DFT results

Hg6SeTe5 [Cm, no. 8], (010) face, 20.5 Å thin film by LDA (remark: doubtful: it includes the strain energy of another functional's geometry) → surface energy γ 0.3 J m⁻²
rocksalt PbSe [Fm-3m, no. 225], (110) face, 6.6 Å thin film by GGA-PBE → surface energy γ 0.5 J m⁻²
Ga2AlN3 [Immm, no. 71], (010) face, 6.2 Å thin film by LDA → surface energy γ 1.3 J m⁻²
ilmenite ZnSnO3, (0001) face, 4.8 Å thin film by LDA (remark: doubtful: it includes the strain energy of another functional's geometry) → surface energy γ 0.5 J m⁻²
In2PSb [P3m1, no. 156], (11-20) face, 4.4 Å thin film by PET-OMat-S+D3(BJ) (machine-learned potential) → surface energy γ 0.5 J m⁻²
GeO2 [I41/amd, no. 141], (001) face, 4.6 Å thin film by GGA-PBEsol → surface energy γ 1.9 J m⁻²
LiRuIn2 [Fm-3m, no. 225], (110) face, 11.4 Å thin film by r²SCAN (remark: doubtful: it includes the strain energy of another functional's geometry) → surface energy γ 1.0 J m⁻²
Mo2Re [Fmmm, no. 69], (100) face, 6.2 Å thin film by LDA (remark: doubtful: it includes the strain energy of another functional's geometry) → surface energy γ 3.4 J m⁻²
Fe3Ni2 [C2/m], (100) surface, 11.3 Å film by LDA (remark: doubtful: it includes the strain energy of another functional's geometry) → surface energy γ 2.7 J m⁻²
CuZnO2 [P3m1, no. 156], (11-20) face, 8.0 Å thin film by GGA-PBEsol → surface energy γ 0.9 J m⁻²
GaAlP2 [P3m1, no. 156], (11-20) face, 5.7 Å thin film by r²SCAN → surface energy γ 0.9 J m⁻²
Fe2CoNi [Pmmm], (110) surface, 4.0 Å film by r²SCAN (remark: doubtful: it includes the strain energy of another functional's geometry) → surface energy γ 2.1 J m⁻²
MgLaAuAl [F-43m, no. 216], (110) face, 7.6 Å thin film by GGA-PBE → surface energy γ 0.8 J m⁻²
AuSn3 [P4/mmm, no. 123], (110) face, 6.3 Å thin film by LDA (remark: doubtful: it includes the strain energy of another functional's geometry) → surface energy γ 0.6 J m⁻²
CaCo2As2 [I4/mmm, no. 139], (101) face, 3.7 Å thin film by CHGNet 0.3.0 (machine-learned potential) → surface energy γ 0.9 J m⁻²
InGaZnO4 [R3m], (11-20) surface, 5.0 Å film by PBEsol+D3(BJ) (remark: doubtful: it includes the strain energy of another functional's geometry) → surface energy γ 1.6 J m⁻²
GeSiO4 [Cmmm], (100) surface, 12.1 Å film by GGA-PBEsol → surface energy γ 1.2 J m⁻²
dhcp Al, (0001) face, 6.9 Å thin film by PBE+D3 → surface energy γ 1.0 J m⁻²; vs measured: Al (Fm-3m): mean surface energy = 1.08 J/m² (polycrystal)
Ga2NAs [P3m1, no. 156], (11-20) face, 3.6 Å thin film by r²SCAN → surface energy γ 0.1 J m⁻²
K2NaAlAs2 [Ibam, no. 72], (010) face, 15.1 Å thin film by CHGNet 0.3.0 (machine-learned potential) → surface energy γ 0.0 J m⁻²
zincblende AlAs, (110) face, 10.1 Å thin film by MACE-MPA-0 (machine-learned potential) → surface energy γ 0.7 J m⁻²
CoAg [R-3m, no. 166], (10-10) face, 5.4 Å thin film by BLYP (remark: doubtful: it includes the strain energy of another functional's geometry) → surface energy γ 0.7 J m⁻²
CaF2 [Fm-3m], (111) surface, 12.6 Å film by r²SCAN+D4 → surface energy γ 0.6 J m⁻²; vs measured: surface energy = 0.45 J/m² ((111) face, 298 K)
FeMoAs2 [Pmn21, no. 31], (100) face, 6.7 Å thin film by PET-OMat-S (machine-learned potential) → surface energy γ 1.3 J m⁻²